Computed values

According to HSE06 on r2SCAN geometries, a Ga atom (bonded to 4 O; 3.87 Å from the defect) at an O vacancy (charge 0; the missing O was bonded to 2 In and 1 Zn; nearest metals Zn at 1.6 Å, In at 1.9 Å, In at 1.9 Å, Ga at 3.3 Å and Zn at 3.6 Å) in amorphous phase of InGaZnO4 (3 K/ps quench) (remark: such values missed their lab check; a learned potential made the glass) has a nuclear quadrupole coupling constant C_Q of ⁷¹Ga of -10.8 MHz.